Calculated properties

monoclinic HfO2, magnesium in an interstitial position
functional: HSE06
remark: the carriers may be the host's own; a lower state may be missing; a charge may not be stable; the host's gap may be too narrow; this method missed its lab check
E(+/2+) - E_VBM: 5.15 eV
E_CBM - E(+/2+): 0.53 eV
E(0/+) - E_VBM: 5.17 eV
donor ionization energy (0/+): 0.52 eV

3C-SiC, substitutional zinc impurity at the carbon site
functional: DD-RSH-CAM
E(2+/4+) - E_VBM: 0.75 eV
E_CBM - E(2+/4+): 1.69 eV
E(+/2+) - E_VBM: 1.16 eV
E_CBM - E(+/2+): 1.29 eV
E(0/+) - E_VBM: 2.01 eV
donor ionization energy (0/+): 0.44 eV